When the recoil ejection of H from the surface of initially bare Si(100), with buckled dimers (p(2×2)), then modified (added H: 13.5 per nm²) (kick along the outward normal to the H atom, which has 1 H-Si bond to the surface and is outermost, 1.18 nm² cell at 0 K) is calculated with r²SCAN (remark: Bader's method divides the host's own bonds unreliably), the mean Bader charge of the Si bonded to it (before the kick) is 1.96 e.